Simulation summary

With r2SCAN, we obtain for Rh3Pt (Pm-3m) a CIE L* of 92, a CIELAB red-green coordinate a* of -1, a CIELAB yellow-blue coordinate b* of 3 and a chroma C* of 3.

Calculations on Ti2MoSi6 (C222) with r2SCAN yield an average Bader charge of Ti of 1.26 e, an average Bader charge of Mo of 0.23 e and an average Bader charge of Si of -0.46 e.